r2SCAN gives Ga diffusing along the (11-21)[1-100] STGB of hcp Ru (remark: this method missed its lab check) an energy of the segregated solute minus that at its most stable site in bulk Ru of -0.62 eV.